- scandium gallium nitride Sc3GaN (space group Pm-3m): r²SCAN electrons per atom (filled shells, Sc 3d) 1.7, band centre from the Fermi level (filled shells, Sc 3d) -2.43 eV, electrons per atom (filled shells, Ga 4s) 1.2, band centre from the Fermi level (filled shells, Ga 4s) -6.76 eV, electrons per atom (filled shells, Ga 4p) 2.8, band centre from the Fermi level (filled shells, Ga 4p) -2.06 eV
- francium thallium fluoride FrTlF3 (space group Fm-3m): r²SCAN electrons per atom (filled shells, Tl 6s) 1.2, band centre from the valence band top (filled shells, Tl 6s) -3.30 eV, electrons per atom (filled shells, Tl 6p) 0.5, band centre from the valence band top (filled shells, Tl 6p) -4.09 eV, electrons per atom (filled shells, F 2p) 5.7, band centre from the valence band top (filled shells, F 2p) -2.90 eV
- PbUSn2S6 (space group R3): r2SCAN+rVV10 electrons per atom (filled shells, Pb 6s) 1.9, band centre from the valence band top (filled shells, Pb 6s) -7.25 eV, electrons per atom (filled shells, Pb 6p) 1.5, electrons per atom (filled shells, U 6d) 2.8, electrons per atom (filled shells, U 5f) 2.7, band centre from the valence band top (filled shells, U 5f) -1.45 eV
- rhodium iridium sulfide Rh2IrS6 (space group C2/m): r²SCAN electrons per atom (filled shells, Rh 4d) 7.8, band centre from the Fermi level (filled shells, Rh 4d) -3.42 eV, electrons per atom (filled shells, Ir 5d) 7.5, band centre from the Fermi level (filled shells, Ir 5d) -4.28 eV, electrons per atom (filled shells, S 3p) 4.3, band centre from the Fermi level (filled shells, S 3p) -4.75 eV
- LaAc2ThBi4 intermetallic (space group P2/m): r2SCAN+rVV10 electrons per atom (filled shells, La 5d) 2.0, electrons per atom (filled shells, La 4f) 0.2, band centre from the Fermi level (filled shells, La 4f) -1.73 eV, electrons per atom (filled shells, Ac 6d) 2.0, electrons per atom (filled shells, Ac 5f) 0.3, band centre from the Fermi level (filled shells, Ac 5f) -3.23 eV
- Y6Si2Te3Se (space group C2/m): r2SCAN+rVV10 electrons per atom (filled shells, Y 4d) 2.1, band centre from the Fermi level (filled shells, Y 4d) -3.08 eV, electrons per atom (filled shells, Si 3p) 3.3, band centre from the Fermi level (filled shells, Si 3p) -1.91 eV, electrons per atom (filled shells, Te 5s) 1.6, band centre from the Fermi level (filled shells, Te 5s) -12.35 eV
- Mn6AlSi (space group P4/mmm): r²SCAN electrons per atom (filled shells, Mn 3d) 5.8, band centre from the Fermi level (filled shells, Mn 3d) -2.68 eV, electrons per atom (filled shells, Al 3p) 2.8, band centre from the Fermi level (filled shells, Al 3p) -3.37 eV, electrons per atom (filled shells, Si 3p) 3.4, band centre from the Fermi level (filled shells, Si 3p) -4.24 eV
- rubidium potassium cobalt fluoride Rb2KCoF6 (space group C2/m): r2SCAN+U electrons per atom (filled shells, Rb 4p) 6.0, band centre from the valence band top (filled shells, Rb 4p) -7.82 eV, electrons per atom (filled shells, K 3p) 6.0, band centre from the valence band top (filled shells, K 3p) -9.99 eV, electrons per atom (filled shells, Co 3d) 6.6, band centre from the valence band top (filled shells, Co 3d) -4.16 eV
- potassium cadmium zinc fluoride KCdZnF6 (space group P312): r²SCAN electrons per atom (filled shells, K 3p) 6.0, band centre from the Fermi level (filled shells, K 3p) -9.61 eV, electrons per atom (filled shells, Cd 4d) 9.9, band centre from the Fermi level (filled shells, Cd 4d) -5.21 eV, electrons per atom (filled shells, Zn 3d) 9.7, band centre from the Fermi level (filled shells, Zn 3d) -4.31 eV
- Cs3Fe2Cl8 (space group C2/m): r2SCAN+U+rVV10 electrons per atom (filled shells, Cs 5p) 6.0, band centre from the Fermi level (filled shells, Cs 5p) -7.73 eV, electrons per atom (filled shells, Fe 3d) 6.0, band centre from the Fermi level (filled shells, Fe 3d) -5.60 eV, electrons per atom (filled shells, Cl 3p) 5.7, band centre from the Fermi level (filled shells, Cl 3p) -3.02 eV
- C8H7NO4 (space group P2_1/c): r2SCAN+rVV10 electrons per atom (filled shells, N 2p) 2.0, band centre from the valence band top (filled shells, N 2p) -7.17 eV
- yttrium palladium copper antimonide Y2Pd4CuSb3 (space group P-4m2): r²SCAN electrons per atom (filled shells, Y 4d) 2.0, band centre from the Fermi level (filled shells, Y 4d) -2.37 eV, electrons per atom (filled shells, Pd 4d) 9.4, band centre from the Fermi level (filled shells, Pd 4d) -3.52 eV, electrons per atom (filled shells, Cu 3d) 9.8, band centre from the Fermi level (filled shells, Cu 3d) -2.46 eV
- Pd4Zn intermetallic (space group R-3m): r²SCAN electrons per atom (filled shells, Pd 4d) 9.4, band centre from the Fermi level (filled shells, Pd 4d) -2.55 eV, electrons per atom (filled shells, Zn 3d) 10, band centre from the Fermi level (filled shells, Zn 3d) -7.37 eV
- VPt6Sn intermetallic (space group P4/mmm): r²SCAN electrons per atom (filled shells, Sn 5p) 2.6, band centre from the Fermi level (filled shells, Sn 5p) -5.44 eV
- C22H28I2N4Ni (space group P-1): r2SCAN+rVV10 electrons per atom (filled shells, N 2p) 3.1, band centre from the valence band top (filled shells, N 2p) -6.54 eV, electrons per atom (filled shells, H 1s) 0.7, band centre from the valence band top (filled shells, H 1s) -6.07 eV, electrons per atom (filled shells, Ni 3d) 8.8, band centre from the valence band top (filled shells, Ni 3d) -0.94 eV
- thorium tantalum oxide ThTa2O7 (space group C2/m): r²SCAN electrons per atom (filled shells, O 2p) 4.8, band centre from the valence band top (filled shells, O 2p) -2.49 eV